1. (OH + H)/Ge(100)-(2×1) (one pair per dimer, all OH on one side of the row), surface O atom (bonded to Ge, and to W of the adsorbate; level with the adsorbate-free surface's top heavy atom) beside the adsorbed product of the step O-H* + WF6 → O-WF5* + HF, coverage 0.78 per nm²: PBEsol ΔSCF on r2SCAN+rVV10 geometries (remark: its lab check passed, but had no case like this; the product may have lower forms; less sure, as electrons probably drifted into a level that the hole pulls down) core-level O 1s binding energy (from the vacuum level of the adsorbate-free surface, calibrated to one measured line) 536.40 eV
2. bare (010) β-Ga2O3, surface O atom (bonded to 2 Ga, and to Hf of the adsorbate; 0.1 Å below the adsorbate-free surface's top heavy atom; one of 2 alike) beside intact adsorbed HfCp(NMe2)3, coverage 0.73 per nm²: PBEsol ΔSCF on r2SCAN+rVV10 geometries (remark: its lab check passed, but had no case like this; the surface is metastable, as it has a lower form; partly dissociated, with a bond stretched by over 18%; a bond of the surface opens) core-level O 1s binding energy (from the vacuum level of the adsorbate-free surface, calibrated to one measured line) 536.52 eV, core-level O 1s binding-energy shift (relative to the substrate's own line) 0.10 eV
3. bare α-quartz SiO2(0001), closed by siloxane bridges, surface O atom (bonded to 2 Si, and to Al of the adsorbate; 0.1 Å above the adsorbate-free surface's top heavy atom) beside intact adsorbed AlMe2Cl, coverage 0.70 per nm²: PBEsol ΔSCF on r2SCAN+rVV10 geometries (remark: its lab check passed, but had no case like this) core-level O 1s binding energy (from the vacuum level of the adsorbate-free surface, calibrated to one measured line) 539.00 eV, core-level O 1s binding-energy shift (relative to the substrate's own line) 0.71 eV
4. hydroxylated hexagonal La2O3(0001), with 10.0 OH per nm², O atom (in AlClHO; bonded to H and Al; accepting an H bond from O) of the adsorbed product of the step O-AlCl2* + H2O → O-AlCl(OH)* + HCl (earlier: AlCl3 monomer binds at O-H and loses Cl as HCl), coverage 0.83 per nm²: r2SCAN ΔSCF on r2SCAN+rVV10 geometries (remark: its lab check passed, but had no case like this; one of several forms of this termination; the surface is metastable, as it has a lower form; the product may have lower forms; a little less sure, as it converged slowly) core-level O 1s binding energy (from the vacuum level of the adsorbate-free surface, calibrated to one measured line) 535.63 eV
5. bare W(110), O atom (bonded to C and Si) of intact adsorbed Si(OEt)4, coverage 0.88 per nm²: PBEsol ΔSCF on r2SCAN+rVV10 geometries (remark: its lab check passed, but had no case like this; partly dissociated, with a bond stretched by over 18%; at best metastable, as a reacted form is lower; the hole is probably overscreened in this small cell) core-level O 1s binding energy (from the Fermi level, calibrated to one measured line) 532.35 eV
6. bare m-HfO2(001) surface, surface O atom (bonded to H and 2 Hf; level with the adsorbate-free surface's top heavy atom) beside reacted hexafluoroacetylacetone (enol) (split into C5HF6O2 (on Hf and O) and H (on O)), coverage 0.95 per nm²: HSE06 ΔSCF on r2SCAN+rVV10 geometries (remark: its lab check passed, but had no case like this; the surface is metastable, as it has a lower form; other products may be lower) core-level O 1s binding energy (from the vacuum level of the adsorbate-free surface, calibrated to one measured line) 537.64 eV, core-level O 1s binding-energy shift (relative to the substrate's own line) 1.60 eV
7. bare, unpassivated (10-10) AlN, O atom (bonded to C, and to Al of the surface; O-C 1.30 Å, O-surface Al 1.90 Å) of intact adsorbed CoCp(CO)2, coverage 1.08 per nm²: HSE06 ΔSCF on r2SCAN+rVV10 geometries (remark: its lab check passed, but had no case like this) core-level O 1s binding energy (from the vacuum level of the adsorbate-free surface, calibrated to one measured line) 537.04 eV
8. H-terminated Si(100)-(2×1) (one H per dimer atom), O atom (in Cl2OV; bonded to V) of the adsorbed product of the step Si-H* + VOCl3 → Si-VOCl2* + HCl, coverage 0.85 per nm²: HSE06 ΔSCF on r2SCAN+rVV10 geometries (remark: its lab check passed, but had no case like this; the product may have lower forms; less sure, as electrons probably drifted into a level that the hole pulls down) core-level O 1s binding energy (from the vacuum level of the adsorbate-free surface, calibrated to one measured line) 535.40 eV
9. clean NiSi(010) (Pnma setting, b the shortest axis), O atom (bonded to C and Ti) of intact adsorbed Ti(OiPr)4, coverage 0.44 per nm²: r2SCAN ΔSCF on r2SCAN+rVV10 geometries (remark: its lab check passed, but had no case like this; the thin slab distorts; the surface is metastable, as it has a lower form; partly dissociated, with a bond stretched by over 18%) core-level O 1s binding energy (from the Fermi level, calibrated to one measured line) 531.78 eV
10. pristine C54 TiSi2(001), O atom (bonded to Si and Ti of the surface) of reacted Co(CO)3(NO) (split into C3CoO3 (on Si and Ti), N (on Si and Ti) and O (on Si and Ti)), coverage 0.64 per nm²: r2SCAN ΔSCF on r2SCAN+rVV10 geometries (remark: its lab check passed, but had no case like this; the thin slab distorts; the surface is metastable, as it has a lower form; other products may be lower) core-level O 1s binding energy (from the Fermi level, calibrated to one measured line) 530.06 eV
11. bare Co(0001) slab, O atom (bonded to S, and to Co of the surface) of intact adsorbed MeSO3H, coverage 1.19 per nm²: PBEsol ΔSCF on r2SCAN+rVV10 geometries (remark: its lab check passed, but had no case like this; at best metastable, as a reacted form is lower) core-level O 1s binding energy (from the Fermi level, calibrated to one measured line) 532.17 eV
12. amorphous Al2O3 between Mo(110) electrodes with 6.2 more O per nm², O atom (bonded to 3 Al at 1.76 to 1.83 Å; 2.5 Å from the defect's centre; 3.3 Å into the amorphous Al2O3 from the electrode's outer plane) at an O vacancy (3.7 Å into the amorphous Al2O3 from the electrode's outer plane) in a stack: PBEsol ΔSCF on r2SCAN geometries (remark: atoms' shifts narrowly missed their lab check; one small model of the interface; the stack has a lower, rebuilt form; the oxide's binding energies are probably too high) core-level O 1s binding energy (from the Fermi level, calibrated to one measured line) 532.11 eV